First-principles data

* Fe<sub>4</sub>GeAs<sub>3</sub>Te<sub>4</sub> (No. 1): r2SCAN shear modulus μ 91 GPa, elastic modulus 213 GPa
* chalcopyrite AlAgS<sub>2</sub>: HSE06 N<sub>v</sub>*K* for holes (HSE06) 5.3, m<sub>h</sub>* in the lightest direction (HSE06) 1.69 m_0, HSE06 hole effective mass along the heaviest direction 2.58 m_0, min[E<sub>VB1</sub>(k) − E<sub>VB2</sub>(k)] for the top two valence bands near the VBM (HSE06) 0.23 eV, assured hole Fermi surface complexity factor (HSE06) 1.7, assured DOS mass m<sub>d</sub>* for holes from HSE06 2.35 m_0
* ScZrOs<sub>2</sub> intermetallic (No. 225): r2SCAN ρ 12.67 g/cm3, energy of cohesion 7.04 eV per atom, density of states at the Fermi energy 0.495 per eV per atom
* NaBiHf2O6 (R3): HSE06 calculated E<sub>gap</sub> 4.43 eV
* Sc<sub>3</sub>MgCo<sub>4</sub>Si<sub>4</sub> (scandium magnesium cobalt silicide) (No. 6): r2SCAN magnetic moment 0.00 μ_B/atom
* Ba<sub>7</sub>ZrB<sub>6</sub>O<sub>18</sub> (No. 148): HSE06 calculated min. direct gap 5.86 eV
* KSi<sub>3</sub>P<sub>2</sub> (No. 12): r2SCAN+rVV10 formation enthalpy -0.34 eV per atom
* LaNbO<sub>4</sub> (lanthanum niobium oxide) (No. 141), (1 0 0) face: r2SCAN+rVV10 surface energy σ 0.67 J m⁻²